Crystal; System; Method; Remark; Result
gaseous IrMe2; name: dimethyliridium; binary-encounter-Bethe (BEB) theory on G0W0 levels//ωB97X-D3(BJ); not checked against measurements; "total electron-impact ionization cross section Q_ion(8 eV) 0.00689 Å²; total electron-impact ionization cross section Q_ion(10 eV) 0.811 Å²; total electron-impact ionization cross section Q_ion(12 eV) 1.93 Å²; total electron-impact ionization cross section Q_ion(15 eV) 3.92 Å²; total electron-impact ionization cross section Q_ion(20 eV) 7.34 Å²; total electron-impact ionization cross section Q_ion(30 eV) 11.6 Å²"
gaseous Te(tBu)2; name: bis(tert-butyl)tellurium; binary-encounter-Bethe (BEB) theory on G0W0 levels//ωB97X-D3(BJ); not checked against measurements; "total electron-impact ionization cross section Q_ion(8 eV) 0.280 Å²; total electron-impact ionization cross section Q_ion(10 eV) 1.32 Å²; total electron-impact ionization cross section Q_ion(12 eV) 2.75 Å²; total electron-impact ionization cross section Q_ion(15 eV) 6.04 Å²; total electron-impact ionization cross section Q_ion(20 eV) 12.9 Å²; total electron-impact ionization cross section Q_ion(30 eV) 22.3 Å²"
gaseous Rh(C5Me5); name: (pentamethylcyclopentadienyl)rhodium; binary-encounter-Bethe (BEB) theory on G0W0 levels//ωB97X-D3(BJ); not checked against measurements; "total electron-impact ionization cross section Q_ion(8 eV) 1.03 Å²; total electron-impact ionization cross section Q_ion(10 eV) 2.98 Å²; total electron-impact ionization cross section Q_ion(12 eV) 5.05 Å²; total electron-impact ionization cross section Q_ion(15 eV) 9.17 Å²; total electron-impact ionization cross section Q_ion(20 eV) 17.1 Å²; total electron-impact ionization cross section Q_ion(30 eV) 27.8 Å²"
gaseous Zr(MeCp)Me(OMe); name: methoxo(methyl)(methylcyclopentadienyl)zirconium; binary-encounter-Bethe (BEB) theory on G0W0 levels//ωB97X-D3(BJ); not checked against measurements; "total electron-impact ionization cross section Q_ion(8 eV) 0.513 Å²; total electron-impact ionization cross section Q_ion(10 eV) 1.54 Å²; total electron-impact ionization cross section Q_ion(12 eV) 3.17 Å²; total electron-impact ionization cross section Q_ion(15 eV) 6.42 Å²; total electron-impact ionization cross section Q_ion(20 eV) 12.7 Å²; total electron-impact ionization cross section Q_ion(30 eV) 21.4 Å²"
gaseous TaF2(NH2); name: amidodifluorotantalum; binary-encounter-Bethe (BEB) theory on G0W0 levels//ωB97X-D3(BJ); not checked against measurements; "total electron-impact ionization cross section Q_ion(8 eV) 0.409 Å²; total electron-impact ionization cross section Q_ion(10 eV) 1.11 Å²; total electron-impact ionization cross section Q_ion(12 eV) 1.75 Å²; total electron-impact ionization cross section Q_ion(15 eV) 2.67 Å²; total electron-impact ionization cross section Q_ion(20 eV) 4.57 Å²; total electron-impact ionization cross section Q_ion(30 eV) 7.34 Å²"
gaseous Ni(dmap); name: (1-dimethylamino-2-propoxo)nickel; binary-encounter-Bethe (BEB) theory on G0W0 levels//ωB97X-D3(BJ); not checked against measurements; "total electron-impact ionization cross section Q_ion(8 eV) 0.197 Å²; total electron-impact ionization cross section Q_ion(10 eV) 0.933 Å²; total electron-impact ionization cross section Q_ion(12 eV) 1.86 Å²; total electron-impact ionization cross section Q_ion(15 eV) 4.01 Å²; total electron-impact ionization cross section Q_ion(20 eV) 8.64 Å²; total electron-impact ionization cross section Q_ion(30 eV) 15.6 Å²"
gaseous FeCp(SiH3)(CO)2; name: dicarbonyl(cyclopentadienyl)(silyl)iron; binary-encounter-Bethe (BEB) theory on Hartree-Fock orbitals with an ωB97M-V threshold; not checked against measurements; "total electron-impact ionization cross section Q_ion(8 eV) 0.00191 Å²; total electron-impact ionization cross section Q_ion(10 eV) 0.285 Å²"
gaseous LuMe; name: methyllutetium; binary-encounter-Bethe (BEB) theory on G0W0 levels//ωB97X-D3(BJ); not checked against measurements; "total electron-impact ionization cross section Q_ion(8 eV) 0.681 Å²; total electron-impact ionization cross section Q_ion(10 eV) 1.54 Å²; total electron-impact ionization cross section Q_ion(12 eV) 2.45 Å²; total electron-impact ionization cross section Q_ion(15 eV) 3.75 Å²; total electron-impact ionization cross section Q_ion(20 eV) 5.62 Å²; total electron-impact ionization cross section Q_ion(30 eV) 7.82 Å²"
gaseous Li(MeCp); name: (methylcyclopentadienyl)lithium; binary-encounter-Bethe (BEB) theory on G0W0 levels//ωB97X-D3(BJ); not checked against measurements; "total electron-impact ionization cross section Q_ion(8 eV) 0.0763 Å²; total electron-impact ionization cross section Q_ion(10 eV) 1.10 Å²; total electron-impact ionization cross section Q_ion(12 eV) 2.04 Å²; total electron-impact ionization cross section Q_ion(15 eV) 4.29 Å²; total electron-impact ionization cross section Q_ion(20 eV) 8.17 Å²; total electron-impact ionization cross section Q_ion(30 eV) 13.4 Å²"
gaseous Zr(NMe2)3(SMe); name: tris(dimethylamido)(methanethiolato)zirconium; binary-encounter-Bethe (BEB) theory on G0W0 levels//ωB97X-D3(BJ); not checked against measurements; "total electron-impact ionization cross section Q_ion(8 eV) 0.00894 Å²; total electron-impact ionization cross section Q_ion(10 eV) 1.53 Å²; total electron-impact ionization cross section Q_ion(12 eV) 3.72 Å²; total electron-impact ionization cross section Q_ion(15 eV) 7.88 Å²; total electron-impact ionization cross section Q_ion(20 eV) 16.6 Å²; total electron-impact ionization cross section Q_ion(30 eV) 28.6 Å²"
gaseous Fe(PF3); name: (trifluorophosphine)iron; binary-encounter-Bethe (BEB) theory on G0W0 levels//ωB97X-D3(BJ); "not checked against measurements; a ground state's spin is unsure"; "total electron-impact ionization cross section Q_ion(8 eV) 0.389 Å²; total electron-impact ionization cross section Q_ion(10 eV) 1.00 Å²; total electron-impact ionization cross section Q_ion(12 eV) 1.64 Å²; total electron-impact ionization cross section Q_ion(15 eV) 2.52 Å²; total electron-impact ionization cross section Q_ion(20 eV) 4.05 Å²; total electron-impact ionization cross section Q_ion(30 eV) 6.84 Å²"